Computed values

Within PBE0-D3(BJ)//ωB97X-D3(BJ), the gas-phase ion-pair formation e⁻ + MoO(Me-amd) → MoO⁺ + Me-amd⁻ + e⁻ (Me-amd: N,N'-dimethylacetamidinato) (remark: not checked against measurements; a ground state's spin is unsure) is found to have a thermochemical threshold energy at 0 K of 10.55 eV.